Calculated properties

Crystal; Theory; Remark; Hf-I distance (broken bond, in the product) [Å]; Hf-I Mayer bond order (broken bond, in the product); Hf-Ge distance (new bond in the product) [Å]; Hf-Ge Mayer bond order (new bond in the product); Ge-I distance (new bond in the product) [Å]; Ge-I Mayer bond order (new bond in the product)
the gas-phase insertion HfI4 + GeH2 → Hf(GeH2I)I3; ωB97X-D3(BJ); the bond is only partly broken in the product; 2.88; 0.60; 2.68; 0.79; 2.63; 0.75